TiNbCo₄Al₂ in Pmm2
functional: GGA-PBEsol
remark: without LO-TO splitting
highest Γ-point phonon frequency: 417 cm⁻¹

ordered Ta₀.₅Nb₁.₅CN in P3m1
functional: SevenNet-0 (machine-learned potential)
volume per atom: 11 A^3/atom

ordered Mg₀.₅Zn₀.₅O in R3̄m, uniaxial strain ∥ [0001]: -0.8%
functional: LDA
volume per atom: 9 A^3/atom

W2IrRu in P4/mmm
functional: revTPSS
formation energy: -0.1 eV/atom

Si2SeO3 in C2
functional: r²SCAN
formation energy: -2.3 eV/atom

TiTa₄ in R3̄m, biaxial ε∥ = -3.6%, (0001) plane
functional: HSE
remark: without LO-TO splitting
highest Γ-point phonon frequency: 179 cm⁻¹

alpha-cristobalite SiO₂ in P4₁2₁2, biaxial ε∥ = -1%, (110) plane
functional: HSE
a-axis length: 5.039 Å
length of lattice vector c: 7.012 Å
density: 2.242 g/cm3
average distance from each atom to its closest neighbor: 1.609 Å
minimum first-shell coordination distance d_min of Si: 1.609 Å
distance from Si to its farthest first-shell neighbor: 1.609 Å
measured: unstrained SiO2 (cristobalite, P41212): density = 2.26 g/cm³ (X-ray density, phase in fly ash sintered at 1200 C, X-ray diffraction); unstrained SiO2 (α-cristobalite, P41212): a = 4.972, c = 6.922 Å

KScTe₂ in P3̄m1
functional: PET-OMAD-S (machine-learned potential)
remark: without LO-TO splitting
highest Γ-point phonon frequency: 243 cm⁻¹

ordered BeHg₀.₅Zn₀.₅S₂ in Cm
functional: r²SCAN
volume per atom: 18 A^3/atom

In₂SbTe in P4/mmm
functional: LDA
density of electronic states g(E) within roughly 0.2 eV on either side of the Fermi level: 0.321 states/eV per atom
mean Fermi velocity ⟨vF⟩: 10.38 10⁵ m/s

c-Zr₃N₄ in I4̄3d
functional: Hartree-Fock
remark: without LO-TO splitting
highest Γ-point phonon frequency: 765 cm⁻¹

PtPdAgSb in F4̄3m
functional: GGA-PBEsol
remark: without LO-TO splitting
highest Γ-point phonon frequency: 155 cm⁻¹

EuY₂O₄I in P4/mmm, keeping the EuSb₂O₄I lattice
functional: GGA-PBEsol
frequency of the lowest Γ-point optical mode (negative values denote imaginary frequencies): 29.87 cm⁻¹

PbCd₄Se₅ in Imm2, shear strain of +1.8% between the [100] and [010] directions
functional: PBEsol+D3(BJ)
computed minimum vertical band gap: 1.618 eV

In₂GaAsPSb in Cm
functional: PET-MAD-S 1.6 (machine-learned potential)
bulk elastic modulus: 55 GPa

TiIr₂Cu in P4/mmm
functional: GGA-PBEsol
frequency of the lowest Γ-point optical mode (negative values denote imaginary frequencies): 121.8 cm⁻¹
basal-plane ρe-ph at 300 K: 20.46 μΩ·cm
e-ph resistivity at 300 K (I ∥ c): 37.67 μΩ·cm
λep: 0.375
electron mean free path (EMFP) at 300 K: 4.936 nm